Computed values

[rev-vdW-DF2] Ni(CH3C(CH2)CH3)Cl adsorbed on Al-terminated NiAl(100) (remark: a bond is so stretched that an adsorbate may be little more than its pieces): shortest bond from adsorbate Ni to surface Al = 2.34 Å, shortest bond from adsorbate Ni to surface Ni = 2.73 Å, shortest bond from adsorbate C to surface Al = 2.08 Å, shortest bond from adsorbate Cl to surface Al = 2.29 Å, longest C-C bond length within the adsorbate = 1.57 Å, Ni-Cl bond length within the adsorbate = 2.34 Å